Calculated properties

underdense amorphous InGaZnO4 of density 5.24 g/cm³, Zn atom (neighbours O at 1.89, 1.93, 2.16 and 2.24 Å; nearest metal Ga at 2.70 Å; 2.95 Å from the defect) at an O vacancy (charge +2; the missing O was bonded to 1 In, 1 Ga and 1 Zn; nearest metals In at 2.5 Å, Zn at 2.7 Å, Ga at 2.8 Å, Zn at 3.0 Å and In at 3.1 Å) | LAK on r2SCAN geometries (remark: such values missed their lab check; a learned potential made the glass) | ⁶⁷Zn quadrupolar coupling constant C_Q -34.7 MHz | asymmetry η_Q of the quadrupole coupling tensor 0.79